Simulation summary

* the gas-phase dissociation MgHCl⁺ → MgH⁺ + Cl: ωB97M-V//ωB97X-D3(BJ) (remark: not checked against measurements) dissociation energy at 0 K 1.35 eV
* Si(GeH$_3$)F$_3$⁺ → F⁺ + Si(GeH$_3$)F$_2$ in the gas phase: ωB97M-V//ωB97X-D3(BJ) (remark: not checked against measurements) dissociation energy at 0 K 13.81 eV
* the gas-phase dissociation LuI⁺ → Lu⁺ + I: ωB97M-V//ωB97X-D3(BJ) (remark: not checked against measurements; includes a large, rough spin-orbit shift) dissociation energy at 0 K 2.08 eV
* the gas-phase dissociation Mo(iPr)F5⁺ (in loosely held pieces) → Mo(iPr)F4 + F⁺: ωB97M-V//ωB97X-D3(BJ) (remark: not checked against measurements; DFT may falsely share the charge between the ion's pieces) dissociation energy at 0 K 12.98 eV
* separation of Nb(OH)⁺ into Nb⁺ and OH fragments in vacuum: ωB97M-V//ωB97X-D3(BJ) (remark: not checked against measurements; an atom's spin-orbit lowering may be too small) dissociation energy at 0 K 4.82 eV
* the gas-phase dissociation i-C3F7OCH3⁺ → CH3OCFCF3 + CF3⁺, parent molecule: heptafluoroisopropyl methyl ether: ωB97M-V//ωB97X-D3(BJ) (remark: not checked against measurements) dissociation energy at 0 K 1.88 eV
* gas-phase dissociation GaF3(CO)⁺ (in loosely held pieces) → GaF2(CO) + F⁺: ωB97M-V//ωB97X-D3(BJ) (remark: not checked against measurements; DFT may falsely share the charge between the ion's pieces) dissociation energy at 0 K 10.38 eV
* the gas-phase dissociation W(vinyl)F5⁻ → W(vinyl)F4 + F⁻: ωB97M-V//ωB97X-D3(BJ) (remark: not checked against measurements) dissociation energy at 0 K 3.84 eV
* the gas-phase dissociation Re(NH2)⁻ → Re + NH2⁻: ωB97M-V//ωB97X-D3(BJ) (remark: not checked against measurements; a structure keeps a stray imaginary mode) dissociation energy at 0 K 2.64 eV
* H atom loss from gas-phase SiH$_2$(OH)⁻ to give SiH(OH)⁻: ωB97M-V//ωB97X-D3(BJ) (remark: not checked against measurements) dissociation energy at 0 K 3.24 eV
* gas-phase dissociation i-C3F7I⁻ → CF3CFICF2 + F⁻, parent molecule: heptafluoro-2-iodopropane: ωB97M-V//ωB97X-D3(BJ) (remark: not checked against measurements) dissociation energy at 0 K 3.65 eV
* gas-phase cleavage of the Cr⁺–O bond in CrO⁺ to give Cr⁺ and O: ωB97M-V//ωB97X-D3(BJ) (remark: not checked against measurements; unsure, as CCSD(T) disagrees) dissociation energy at 0 K 2.96 eV
* SiFBr$_3$⁺ → Br⁺ + SiFBr$_2$ in the gas phase: ωB97M-V//ωB97X-D3(BJ) (remark: not checked against measurements) dissociation energy at 0 K 5.05 eV
* gas-phase dissociation Co(MeCp)2⁺ → Co(MeCp)⁺ + MeCp: ωB97M-V//ωB97X-D3(BJ) (remark: not checked against measurements; the double hybrid and the other functionals disagree) dissociation energy at 0 K 4.81 eV
* gas-phase dissociation LaCp2⁺ → LaCp + Cp⁺: ωB97M-V//ωB97X-D3(BJ) (remark: not checked against measurements; a ground state's spin is unsure; spin-contaminated) dissociation energy at 0 K 8.04 eV
* gas-phase dissociation SnMeCl2⁺ → SnMeCl⁺ + Cl: ωB97M-V//ωB97X-D3(BJ) (remark: not checked against measurements) dissociation energy at 0 K 3.28 eV